Simulation summary

[r2SCAN+rVV10] LaGeI (space group P-3m1): shear modulus μ = 12 GPa, elastic modulus (E) = 31 GPa
[DFT-r2SCAN] ordered Mg₀.₅Zn₀.₅Te₀.₅Se₀.₅ (space group R3m, #160): shear modulus μ = 20 GPa, elastic modulus (E) = 54 GPa
[DFT-r2SCAN] Hf₂CoPd (space group C2/m, #12): shear modulus μ = 48 GPa, elastic modulus (E) = 131 GPa
[r2SCAN+rVV10] K₃BS₃ (space group P2₁/c, #14): shear modulus μ = 10 GPa, elastic modulus (E) = 25 GPa
[DFT-r2SCAN] InGaAl2O6 (space group Pna21): shear modulus μ = 59 GPa, elastic modulus (E) = 155 GPa
[DFT-r2SCAN] Pt₇Ge (space group Fm3̄m, #225): shear modulus μ = 46 GPa, elastic modulus (E) = 130 GPa
[DFT-r2SCAN] potassium hexaboride (space group Pm3̄m, #221): shear modulus μ = 113 GPa, elastic modulus (E) = 266 GPa
[DFT-PBEsol] ZrTaSi (space group Pnma): shear modulus μ = 96 GPa, elastic modulus (E) = 242 GPa